Computed values

We ran SevenNet-l3i5 (machine-learned potential) on SnSi2Ge3 [Pmn21] and found that its volume is 24.2 Å³ per atom.